Calculated properties

compound; symmetry; system; method; result; expt.
CdI2-type TiBr2; P-3m1; -; HSE06+D3; "calculated Eg (direct) 2.62 eV; D_calc 4.55 g/cm3"; density = 4.66 g/cm³ (CdI2 type, X-ray diffraction)
RbLiLu2O4; R-3m; -; r2SCANh; "calculated Eg (direct) 5.31 eV; D_calc 7.63 g/cm3; E_hull (compound itself excluded from the hull) 52 meV atom⁻¹"; -
Rb2CuInCl6; Cmc2_1; spin-paired calculation; r2SCAN+rVV10; calculated Eg (direct) 0.32 eV; -
zinc-blende cadmium selenide; F-43m; -; r²SCAN; calculated Eg (direct) 1.04 eV; band gap = 1.7 eV (zincblende, 300 K)
CsAgCl2; P4/mbm; -; HSE; calculated Eg (direct) 3.64 eV; -
FeVMoO7; P-1; -; GGA-PBE; calculated Eg (direct) 1.08 eV; -
strontium tellurite; P2_13; -; HSE; calculated Eg (direct) 5.23 eV; -
half-Heusler TiPdGe; -; -; HSE; calculated Eg (direct) 2.01 eV; -